Simulation summary

adsorbed Ag monomer on Ru(0001) stretched biaxially by 1.5% / r²SCAN+rVV10 / adatom–Ru bond length (shortest) at the most stable site: 2.73 Å / adatom height at the lowest-energy site, relative to the outermost atom of the clean surface: 2.21 Å / QTAIM (Bader) charge at the minimum-energy site: 0.02 e / magnitude of the Hirshfeld atomic spin population N↑ − N↓ of the adatom at the minimum-energy site: 0.00 Bohr magnetons
Co on Pt(111)-supported pseudomorphic bilayer Ru (one adatom) / r²SCAN+rVV10 (remark: the added element's arrangement is assumed) / adatom–Ru bond length (shortest) at the most stable site: 2.41 Å / adatom height at the lowest-energy site, relative to the outermost atom of the clean surface: 1.67 Å / QTAIM (Bader) charge at the minimum-energy site: 0.15 e / magnitude of the Hirshfeld atomic spin population N↑ − N↓ of the adatom at the minimum-energy site: 2.25 Bohr magnetons / E_hcp − E_fcc: -0.247 eV
single Co adatom on Mo(110) with Ru in a quarter of its top layer / r²SCAN+rVV10 (remark: functionals disagree on its spin; the added element's arrangement is assumed) / adatom–Ru bond length (shortest) at the most stable site: 2.38 Å / adatom height at the lowest-energy site, relative to the outermost atom of the clean surface: 1.60 Å / QTAIM (Bader) charge at the minimum-energy site: -0.15 e / magnitude of the Hirshfeld atomic spin population N↑ − N↓ of the adatom at the minimum-energy site: 2.07 Bohr magnetons